Within r2SCAN molecular dynamics, the recoil ejection of O from the surface of fluorinated anatase TiO2(101), with 5.2 terminal F and 5.2 bridging F per nm² (kick along the outward normal to the O atom, which has 3 O-Ti bonds to the surface and lies 1.99 Å below the highest atom, 1.16 nm² cell at 0 K, one trajectory after a recoil of 11.64 eV) is found to have a force on O at 4.6 fs (positive back toward the surface) of 3.36 eV/Å, a force on O at 9.59 fs (positive back toward the surface) of 6.76 eV/Å, a force on O at 14.62 fs (positive back toward the surface) of 7.89 eV/Å, a force on O at 22.68 fs (positive back toward the surface) of 2.57 eV/Å, a force on O at 32.88 fs (positive back toward the surface) of 1.90 eV/Å and a force on O at 43.87 fs (positive back toward the surface) of 1.32 eV/Å.